PtNi3Tl2Se6 [No. 164] / r2SCAN shifted to the HSE06 gap / calculated E_onset − E_g 0.53 eV / optical absorption edge at 10 μm⁻¹ (direct transitions only) 1.58 eV / direct absorption coefficient at 589 nm 37 per μm / η_max of an ideal 0.5 μm thick solar cell (direct transitions only) 18.5 %
Ru2USi2 [No. 139] / r2SCAN / d_NN(Ru–Si) 2.38 Å / d_NN(U–Ru) 3.17 Å
NpCa2Cs3Se6 [No. 12] / r2SCAN+rVV10 / electron effective mass m* 3.90 m0
Cu5Bi2B4O14 [No. 2] / r2SCAN / d_NN(B–O) 1.36 Å / d_NN(Cu–O) 1.89 Å / d_NN(Bi–O) 2.15 Å
ScU2B6C3 [No. 191] / r2SCAN / U 6d electron count per atom (filled states) 2.3 / U 5f electron count per atom (filled states) 2.9 / normalized first moment of the occupied U 5f projected density of states about E_F -1.21 eV / Sc 3d electron count per atom (filled states) 1.8 / normalized first moment of the occupied Sc 3d projected density of states about E_F -3.24 eV / B 2p electron count per atom (filled states) 2.4
Zr5Sn3Te [P63/mcm] / r2SCAN / imaginary part of the dielectric constant due to interband transitions at 3 eV 15 / imaginary part of the dielectric constant due to interband transitions at 5 eV 10
CuPdLa2As2O2 [No. 115] / r2SCAN / La 5d electron count per atom (filled states) 1.4 / normalized first moment of the occupied La 5d projected density of states about E_F -4.00 eV / La 4f electron count per atom (filled states) 0.2 / normalized first moment of the occupied La 4f projected density of states about E_F -3.05 eV / Pd 4d electron count per atom (filled states) 9.2 / normalized first moment of the occupied Pd 4d projected density of states about E_F -3.79 eV
BaRuSi [P4/nmm] / r2SCAN / mean imaginary part of the interband dielectric function from 800 to 2500 nm 17
RuSr3NaO6 [No. 167] / r2SCAN / VB1–VB2 splitting in the spin channel of the VBM 0.00 eV
NiY2Sb [No. 38] / r2SCAN / CIELAB lightness L* 75 / a* coordinate in CIELAB color space -3 / CIELAB b* 9 / C* 10
BiNaTe2 [No. 166] / r2SCAN+rVV10 / volume per atom 32 Å3/atom
HgPb2CsBr8 [No. 2] / r2SCAN+rVV10 / plasma frequency ω_p 2.06 eV / RMS Fermi velocity 11.3 ×10⁵ m/s / resistivity–mean free path product (ρλ) 131 ×10⁻¹⁶ Ω m² / smallest intraband plasma frequency 0.01 eV / max. plasma freq. 3.56 eV / figure of merit ρλ along the optimal transport axis 43.5 ×10⁻¹⁶ Ω m²
AlWGe [No. 43] / r2SCAN / ρλ along the worst axis 17.8 ×10⁻¹⁶ Ω m²
Mg7Bi [P-6m2] / r2SCAN / calculated E_g^SOC 0.00 eV
IrPt3S8 [No. 166] / r2SCAN+rVV10 / imaginary part of the dielectric constant due to interband transitions at 3 eV 13 / imaginary part of the dielectric constant due to interband transitions at 5 eV 4.6
VLiNa2Br6 [No. 146] / HSE06 / largest sphere-integrated V moment magnitude 1.85 μ_B
Pd2YBaAs2 [No. 164] / r2SCAN (remark: metallic, and in good metals electrons carry most of the heat) / Pugh's ductility index (B/G) 2.34 / longitudinal sound velocity 4.32 km/s / transverse wave speed c_T 2.25 km/s / Debye velocity 2.52 km/s / T_Debye 264 K / theoretical minimum κ_L 0.61 W m-1 K-1
AgAuBr4 [C2/c] / r2SCAN+rVV10 shifted to the HSE06 gap / calculated E_onset − E_g 0.42 eV / optical absorption edge at 10 μm⁻¹ (direct transitions only) 1.96 eV / direct absorption coefficient at 589 nm 15 per μm / η_max of an ideal 0.5 μm thick solar cell (direct transitions only) 21.5 %
FeNa5F8 [No. 65] / r2SCAN+U / depth of the opposite-spin VBM below the overall VBM 0.60 eV / width of the fully spin-polarized energy window above the CBM 2.63 eV
Th2CCl3 [No. 12] / r2SCAN+rVV10 / Pugh's ductility index (B/G) 1.84 / longitudinal sound velocity 3.20 km/s / transverse wave speed c_T 1.80 km/s / Debye velocity 2.00 km/s / T_Debye 202 K / theoretical minimum κ_L 0.44 W m-1 K-1
Co4Fe3Mn [No. 123] / r2SCAN / ε′(633 nm) 0.93 / imaginary part of the dielectric function at 633 nm 23
Rh4CaSr2As3 [No. 115] / r2SCAN / Sr 4d partial density of states at the Fermi level per eV per Sr atom 0.26 / Ca 3d partial density of states at the Fermi level per eV per Ca atom 0.13 / Rh 4d partial density of states at the Fermi level per eV per Rh atom 0.46 / As 4s partial density of states at the Fermi level per eV per As atom 0.023 / As 4p partial density of states at the Fermi level per eV per As atom 0.36
SnPt4Rh4 [No. 139] / r2SCAN / spectral reflectance R(λ) at 450 nm 65 % / spectral reflectance R(λ) at 550 nm 70 % / spectral reflectance R(λ) at 633 nm 71 % / spectral reflectance R(λ) at 650 nm 72 %
La3RuAu [Pnma], 99Ru Mössbauer spectrum / r2SCAN / Ru IS vs. Ru metal 0.34 mm/s / quadrupole coupling eQV_zz at the Ru site -0.63 mm/s / Ru-site V_zz -8.18 ×10²¹ V/m² / asymmetry parameter of the electric field gradient at Ru 0.71